compound & space group & system & functional & result & measured \\
\hline
AlAsMgSe & Pmm2, #25 & temperature: 300 & HSE06 & κL,c (300 K, BTE, HSE06) 15.92 W/m·K & - \\
Ca2Ga2O8Te & C2/m, #12 & temperature: 300 & HSE06 & κL,c (300 K, BTE, HSE06) 4.80 W/m·K & - \\
Na2NbO4Ta & P-3m1, #164 & temperature: 300 & HSE06 & κL,c (300 K, BTE, HSE06) 3.18 W/m·K & - \\
β-MgMoO4 & - & temperature: 300 & HSE06 & κL,c (300 K, BTE, HSE06) 2.10 W/m·K & - \\
2H delafossite AlCuO2 & - & temperature: 300 & HSE06 & κL,c (300 K, BTE, HSE06) 80.97 W/m·K & AlCuO2 (delafossite, R-3m): thermal conductivity 3.5 W/(m K) (298 K, bulk material) \\
ordered Sn0.25Ge0.25Si0.5 & I-42d, #122 & temperature: 300 & HSE06 & κL,c (300 K, BTE, HSE06) 52.84 W/m·K; increase in lattice thermal conductivity on isotopic purification at room temperature (HSE06) 28.1 % & - \\
Ge7O16Ti & Cmmm, #65 & temperature: 300 & HSE06 & κL,c (300 K, BTE, HSE06) 32.41 W/m·K & - \\
orthorhombic-I HfO2 & Pbca, #61 & temperature: 300 & HSE06 & κL,c (300 K, BTE, HSE06) 14.73 W/m·K & HfO2 (monoclinic, P21/c): thermal conductivity 1.14 W/(m K) \\
Ba3SiTe4Br2 & Cmc21 & temperature: 300 & HSE06 & κL,c (300 K, BTE, HSE06) 0.87 W/m·K & - \\
4H-SZn & P63mc, #186 & temperature: 300 & HSE06 & κL,c (300 K, BTE, HSE06) 29.67 W/m·K & SZn (zincblende, F-43m): thermal conductivity 26 W/(m K) (300 K) \\
AgCs2NbTe4 & Fddd, #70 & temperature: 300 & HSE06 & κL,c (300 K, BTE, HSE06) 0.14 W/m·K & - \\
CuAu-type In0.5Ga0.5As & - & temperature: 300 & HSE06 & κL,c (300 K, BTE, HSE06) 19.34 W/m·K & In0.5Ga0.5As (alloy, F-43m): thermal conductivity 0.05 W/(cm K) (polycrystal, lattice part, minimum of the alloy series) \\
GaO12Sc3Zr3 & R3, #146 & temperature: 300 & HSE06 & κL,c (300 K, BTE, HSE06) 4.16 W/m·K & - \\
LiO2Ta & P63/mmc, #194 & temperature: 300, grain: 20 & HSE06 & κL,c (300 K, BTE, HSE06) 5.94 W/m·K & - \\
CuHfSe3Tl & Cmcm, #63 & temperature: 300 & HSE06 & κL,c (300 K, BTE, HSE06) 0.87 W/m·K & - \\
wurtzite BeO & P63mc & temperature: 300 & HSE06 & κL,c (300 K, BTE, HSE06) 386.29 W/m·K & thermal conductivity 2.1 W/(cm K) (density 2.8 g/cm3) \\